Computed values

Ge2Si3 (R3m), neutral Si vacancy (site 6 of 6), 40-atom cell, Ge-rich | PET-OMat-S (machine-learned potential) | defect formation energy: 2.42 eV
CdPb2S2Se (P-3m1), neutral lead self-interstitial, 24-atom cell, from the pure elements | AM05 (remark: doubtful: it includes the strain energy of another functional's geometry) | defect formation energy: 3.35 eV
Ba2ZrTiO6 (Fm-3m), neutral Ba vacancy, 40-atom cell, from the pure elements | PBEsol | defect formation energy: 8.83 eV
Zn3S2Se (P3m1), neutral zinc self-interstitial, 36-atom cell, from the pure elements | LAK (remark: doubtful: it includes the strain energy of another functional's geometry) | defect formation energy: 3.96 eV
beta-Y2Si2O7 (C2/m), neutral oxygen vacancy defect (site 2 of 3), 33-atom cell, from the pure elements | PW91 (remark: doubtful: it includes the strain energy of another functional's geometry) | defect formation energy: 5.54 eV
alpha-NaH2N (Fddd), neutral H vacancy, 32-atom cell, from the pure elements | PBEsol | defect formation energy: 2.59 eV
ZnMgO2 (R-3m), neutral interstitial lithium, under -1.6% of biaxial strain in the (0001) plane ({111} on the underlying cubic axes), 28-atom cell, from the pure elements | LDA | defect formation energy: 2.76 eV
Bi3La5 (P6_3/mcm), neutral lanthanum self-interstitial, 32-atom cell, La-rich | PBE | defect formation energy: 1.67 eV
LiGaS2 (R3m), neutral Ga vacancy, 28-atom cell, from the pure elements | PBE+D3 (remark: doubtful: it includes the strain energy of another functional's geometry) | defect formation energy: 4.57 eV
GaIn2As2Sb (Cm), neutral antimony-on-arsenic antisite, 30-atom cell, from the pure elements | LDA (remark: doubtful: it includes the strain energy of another functional's geometry) | defect formation energy: 0.18 eV
MoNbTiSi6 (P2), neutral titanium-on-niobium antisite, 36-atom cell, from the pure elements | PBE (remark: doubtful: it includes the strain energy of another functional's geometry) | defect formation energy: -0.17 eV
Mn2TiB6 (R-3m), neutral manganese vacancy defect, 36-atom cell, from the pure elements | MACE-MPA-0 (machine-learned potential) | defect formation energy: 1.96 eV
MoWSeTe3 (Cm), neutral selenium-on-tungsten antisite (next to 3 Se and 3 Te), 24-atom cell, from the pure elements | rev-vdW-DF2 | defect formation energy: 2.74 eV
Ta5Si3 (Fmmm), neutral tantalum vacancy defect (4-fold site), 32-atom cell, Si-rich | LDA | defect formation energy: 1.65 eV
Ta2W2GeSi7 (Imm2), neutral Si vacancy (site 2 of 7), 24-atom cell, from the pure elements | LDA (remark: doubtful: it includes the strain energy of another functional's geometry) | defect formation energy: 3.49 eV
CdZnC2O6 (R-3), neutral carbon self-interstitial, 40-atom cell, from the pure elements | r2SCAN (remark: doubtful: it includes the strain energy of another functional's geometry) | defect formation energy: 3.97 eV